Computed values

the second intermediate in the aqueous oxidation of the Si-As bond of SiH2(OH)-AsH2 (a cluster model of arsenic-doped silicon) by peracetic acid, 3 further explicit waters, etchant at 1 mol/L, multistep oxidation; at this point: adduct after the oxidant has split by B3LYP-D4/C-PCM -> silicon–arsenic separation along the bond to the leaving group 2.465 Å
second transition state in the aqueous cleavage of the Si-As bond of SiH2(OH)-AsH2 (a cluster model of arsenic-doped silicon) by HF2⁻, 3 further explicit waters, etchant at 1 mol/L, associative path; at this point: Si-As breaks and H transfer by B3LYP-D4/C-PCM -> silicon–arsenic separation along the bond to the leaving group 2.945 Å, magnitude of the imaginary wavenumber 331 cm^-1
the second intermediate in the aqueous cleavage of the Si-As bond of Si(OH)3-AsH2 (a cluster model of arsenic-doped silicon) by HF2⁻, 3 further explicit waters, etchant at 1 mol/L, associative path; at this point: with the bond broken and a new group on the center by B3LYP-D4/C-PCM -> silicon–arsenic separation along the bond to the leaving group 3.983 Å, internuclear separation R(Si–F) of the new bond 1.616 Å, bond angle between the newly attached and departing groups 150 degrees
first transition state in the aqueous cleavage of the Si-As bond of Si(OH)3-AsH2 (a cluster model of arsenic-doped silicon) by water, 3 further explicit waters, in pure water, associative path; at this point: Si-O forms by B3LYP-D4/C-PCM -> silicon–arsenic separation along the bond to the leaving group 2.374 Å, magnitude of the imaginary wavenumber 125 cm^-1, internuclear distance of the nascent Si–O bond 2.325 Å, ∠(incoming group···central atom–leaving group) 79 degrees
the first transition state in the aqueous cleavage of the Si-As bond of SiH2(OH)-AsH2 (a cluster model of arsenic-doped silicon) by HF2⁻, 3 further explicit waters, etchant at 1 mol/L, associative path; at this point: Si-F forms by B3LYP-D4/C-PCM -> silicon–arsenic separation along the bond to the leaving group 2.390 Å, magnitude of the imaginary wavenumber 49 cm^-1, internuclear distance of the nascent Si–F bond 2.214 Å, ∠(incoming group···central atom–leaving group) 82 degrees